Q: What does PET-OMAD-S (machine-learned potential) give for Li2TiWO6 in R3?
A: The bulk modulus B is 117 GPa.

Q: What does MACE-MPA-0 (machine-learned potential) give for rhombohedral In2CTe in R3m, rhombohedral (-1% biaxial strain in the (0001) plane)?
A: The volume is 25 Å³ per atom.

Task: estimate the GGA-PBE result for cubic PbCs2GeI6 in Fm-3m, cubic (+3% biaxial strain in the (001) plane).
Answer: effective mass of electrons 0.14 m0

Task: estimate the GGA-PBEsol result for rhombohedral Zn2GeSnO6 in R3, rhombohedral.
Answer: hole effective mass m_h* harmonically averaged over directions 2.442 m0

Q: What does PBE0@PBE give for Mg2B2O5 in P-1?
A: The theoretical band-gap energy is 7.7 eV.

Q: What does MACE-MPA-0 (machine-learned potential) give for monoclinic Ti5HfN6 in C2/m, monoclinic (+0.8% uniaxial strain along [100])?
A: The E_strain is 0.769 meV per atom and the σ (uniaxial, tension positive) is 3.058 GPa.

Measurements on unstrained ZnS (hexagonal (C6v)) find an electron mass of 0.28 m_e (single crystal).
Task: estimate the DFT-LDA result for 8H-ZnS (-0.5% biaxial strain in the (10-10) plane).
Answer: effective mass of electrons 0.15 m0

Task: estimate the GGA-PBEsol result for trigonal MoHfCN in P3m1, trigonal.
Answer: density of states within about 0.2 eV of the Fermi energy 0.776 states/eV per atom and Fermi-surface average of v_F 2.967 10⁵ m/s

When unstrained GaAs (F-43m) is measured, the hole mass is 0.5 m_e (298 K).
Task: estimate the GGA-PBEsol result for zinc blende GaAs in F-43m, cubic (-2% biaxial strain in the (001) plane).
Answer: hole effective mass m_h* harmonically averaged over directions 0.069 m0, E_strain 6.788 meV per atom and mean in-plane stress σ_∥ (positive = tensile) -2.402 GPa

Task: estimate the PET-MAD-S 1.6 (machine-learned potential) result for orthorhombic GaCuSeTe in I2_12_12_1, orthorhombic (+3% biaxial strain in the (001) plane).
Answer: lowest zone-center optical phonon frequency (negative if imaginary) 56.73 cm-1

Q: What does DFT-LDA give for rhombohedral LiSbSe2 in R-3m, rhombohedral?
A: The hole effective mass m_h* harmonically averaged over directions is 0.693 m0.

Task: estimate the r2SCAN meta-GGA result for tetragonal Ru2TaTi in P4/mmm, tetragonal (at 8 GPa).
Answer: lowest zone-center optical phonon frequency (negative if imaginary) 139.6 cm-1

Task: estimate the HSE06 hybrid DFT result for ZrI4 in P2/c (-1.2% uniaxial strain along [100]).
Answer: theoretical band-gap energy 2.6 eV

In the lab, NaI (Fm-3m) shows a band gap of 5.9 eV.
Task: estimate the PBEsol+D3 result for rock salt NaI.
Answer: theoretical band-gap energy 4.0 eV

Task: estimate the PBEsol0 result for Cs4PtPd in R-3m.
Answer: theoretical smallest valence-to-conduction band gap at the same k-point 1.909 eV

Q: What does PET-OMAD-S (machine-learned potential) give for monoclinic VHf2TaC2 in Cm, monoclinic?
A: The volume is 14 Å³ per atom.